Simulation summary

andradite garnet Ca₃Fe₂Si₃O₁₂; r2SCAN+rVV10; atomization energy per atom 6.20 eV/atom
InCl₃ (C2/m, no. 12), on the r2SCAN+rVV10 structure; AFQMC; atomization energy per atom 3.05 eV/atom [experiment: cohesive energy = 2.92 eV per atom (heats of formation)]